Ti_Zn with added H near the a-Al2O3/a-InGaZn4O7 interface, d_int = 2.3 Å (in a-InGaZn4O7, from interface #1)
functional: HISS
remark: one site in one model; the glass itself may hold the carrier; includes a wider rearrangement of the stack; a lower state of another sort isn't counted; the same calculation in HSE06 missed its lab check
trap energy E_T − E_V for the +3/+1 transition, with respect to the a-InGaZn4O7 valence band: 3.06 eV